First-principles data

## polar Pca2₁ phase of ZrO2 with 6.25 cat.% Y and H on 3.12% of anion sites, stress-free, one quasi-random Zr30Y2O62H2 cell
r²SCAN+rVV10 results
effective coordination number (ECN) of Y: 6.9
average bond distance of Y to its bonded neighbors: 2.258 Å
effective coordination number (ECN) of Zr: 6.7
average bond distance of Zr to its bonded neighbors: 2.144 Å
effective coordination number (ECN) of O: 3.4
average bond distance of O to its bonded neighbors: 2.148 Å